Simulation summary

[r2SCAN meta-GGA] orthorhombic Ni₄LaGe in Cmmm: heat of formation = -0.4 eV/atom
[r2SCAN+rVV10] Cd2ZnTe2S in Cmc21: heat of formation = -0.6 eV/atom
[r2SCAN+rVV10] monoclinic NiP₂: heat of formation = -0.4 eV/atom [lab value: formation enthalpy = -129.3 kJ/mol (298 K, relative to white phosphorus)]
[r2SCAN+U] rhombohedral MoMg₃O₆ in R3̄: heat of formation = -2.6 eV/atom
[r2SCAN+rVV10] monoclinic In₃BiS₆ in P2₁/m: heat of formation = -0.7 eV/atom
[r2SCAN meta-GGA] Ca5LaPd6 in Amm2, no spin: heat of formation = -0.7 eV/atom
[r2SCAN meta-GGA] Eu2Ru2O7 in Fd-3m: heat of formation = -2.2 eV/atom
[HSE06 hybrid DFT] Sr8AgCu15O16 in C2/m: heat of formation = -1.4 eV/atom
[HSEsol] monoclinic VCu₃Ba₂S₆ in C2/c: heat of formation = -1.2 eV/atom
[r2SCAN meta-GGA] orthorhombic Ti₂ZrS in Cmcm: heat of formation = -1.0 eV/atom
[DFT (PBEsol)] orthorhombic WNbTa in Fmm2: heat of formation = 0.0 eV/atom
[r2SCAN+rVV10] rhombohedral ScLa₄Te₅ in R3̄m: heat of formation = -1.7 eV/atom
[r2SCAN meta-GGA] monoclinic Zn₂Si₂As₃P in C2: heat of formation = -0.3 eV/atom
[r2SCAN+rVV10] Ca4Bi2O9 in P-3c1: heat of formation = -2.3 eV/atom
[r2SCAN meta-GGA] rhombohedral BiBa₃NaO₆ in R3̄c: heat of formation = -2.3 eV/atom
[r2SCAN+U+rVV10] triclinic Ti₃NiBi₂Pb₂O₁₂ in P1: heat of formation = -2.2 eV/atom
[r2SCAN meta-GGA] alpha-Cu₂BaSe₂: heat of formation = -1.1 eV/atom
[r2SCAN+U] rhombohedral Ni₂CoV₃P₆O₂₄ in R3: heat of formation = -2.3 eV/atom
[r2SCAN meta-GGA] ZnAlAsSe in R3m: heat of formation = -0.7 eV/atom
[r2SCAN+rVV10] monoclinic VTe₂ in C2/m: heat of formation = -0.4 eV/atom
[r2SCAN+rVV10] tetragonal Zn₃CdTe₄ in P4̄m2: heat of formation = -0.5 eV/atom
[r2SCAN+rVV10] half-Heusler RhTiSb, no spin: heat of formation = -0.9 eV/atom
[r2SCAN meta-GGA] orthorhombic ZnMg₂O₃ in Immm: heat of formation = -2.5 eV/atom
[r2SCAN meta-GGA] FeCu3Al4 in P4/mmm: heat of formation = -0.2 eV/atom